Computed values

Si(110)/Sc₅Si₃ interface, with segregated Ca | r2SCAN | interfacial energy per unit area (γ_int): 0.38 J m-2
c-BN(001)/Ta₅B₆ interface | r2SCAN | interfacial energy per unit area (γ_int): 4.42 J m-2
AlN(0001)/Pd₂Ga interface | r2SCAN | interfacial energy per unit area (γ_int): 2.14 J m-2
film of crystalline Ni on a-Al₂O₃, interfacial oxygen 7 nm⁻² | r2SCAN (remark: a learned potential made the glass; this method failed its lab check) | EWF: 6.312 eV
Sr0.5Pb0.5ZrO3/BiLuO3 on BiLuO3(001) | a dielectric-dependent hybrid+SOC | VBO (Sr₀.₅Pb₀.₅ZrO₃ relative to BiLuO₃): -0.094 eV | computed band gap of Sr₀.₅Pb₀.₅ZrO₃: 4.396 eV | computed band gap of BiLuO₃: 3.557 eV
La in place of Si at the interface of SiO2 on 4H-SiC(0001), 1.74×10¹⁴ per cm² | HSE06 (remark: includes band bending; an idealized interface; this method failed its lab check) | ΔV_dopant (electron energy, SiO₂ − SiC): -1.17 eV
Fm-3m ThO2(111) on P21/c La2Si2O7(001) | r2SCAN+rVV10 with HSE06 band edges | VBO (ThO₂ relative to La₂Si₂O₇): 0.71 eV | CBO (ThO₂ relative to La₂Si₂O₇): -0.21 eV
V₃Sb(110)/CuGaTe₂(110) interface | r2SCAN+rVV10 | shortest nearest-neighbor distance across the interface: 2.46 Å | interfacial dipole: -0.67 eV
Ag(111) deposited on Si-terminated La₂SiO₅(010) | r2SCAN+rVV10 | equilibrium interface separation d_eq: 2.09 Å
BAs(110) on top of Sr₂Ta₂O₇(010) | r2SCAN+rVV10 with HSE06 band edges | VBO (BAs relative to Sr₂Ta₂O₇): 2.04 eV | CBO (BAs relative to Sr₂Ta₂O₇): -0.56 eV
Bi(011̄2)/Zn₂SiO₄(112̄0) interface | r2SCAN+rVV10 | shortest nearest-neighbor distance across the interface: 2.17 Å | interfacial dipole: -1.85 eV
I41md NbP(101) on P3121 BaZnO2(10-10) | r2SCAN+rVV10 (remark: this method failed a lab check: work of separation) | interface separation energy: 2.03 J m-2
Y_Ti substitutional defect at the Si(111)/C49-TiSi₂(131) interface, impurity sheet density 1.3×10¹⁴ cm⁻² | r2SCAN (remark: an idealized interface; this method failed its lab check) | electron SBH: 0.58 eV | hole barrier height: 0.20 eV
Au(001) deposited on Ta₂C(011̄1) | r2SCAN+rVV10 | work of interfacial separation per unit area: 3.33 J m-2 | W_adh (upper limit 2 × metal surface energy): 2.79 J m-2 | contact angle: 0 degrees | equilibrium interface separation d_eq: 2.00 Å
Yb3Si5 on InAlAs2(110) | r2SCAN with HSE06 band edges (remark: this method failed a lab check: a barrier's change between two contacts on one III–V crystal; this method failed a lab check: a barrier's change between two nitrides or other such compounds on Si or Ge) | E_c − E_F at the interface: 0.30 eV | E_F − E_v at the interface: 1.06 eV
I4/mmm Ba2ZnN2(001) on I-42d ZnSiAs2(101) | r2SCAN+rVV10 | interface separation energy: 0.89 J m-2 | shortest nearest-neighbor distance across the interface: 1.91 Å | interfacial dipole: -3.06 eV